- BaO6PdPt (space group P312): r2SCAN (remark: without LO-TO splitting) highest phonon wavenumber at q = 0 (without LO–TO splitting) 653 cm^-1
- CuF11PdZr2 (space group C2/m): r2SCAN (remark: has imaginary modes; without LO-TO splitting) highest phonon wavenumber at q = 0 (without LO–TO splitting) 619 cm^-1
- BaBi2Se4 (space group Cmcm): r2SCAN+rVV10 (remark: has imaginary modes; without LO-TO splitting) highest phonon wavenumber at q = 0 (without LO–TO splitting) 186 cm^-1
- pyrochlore F6Hg2Ni2S: r2SCAN+U (remark: has imaginary modes; without LO-TO splitting) highest phonon wavenumber at q = 0 (without LO–TO splitting) 452 cm^-1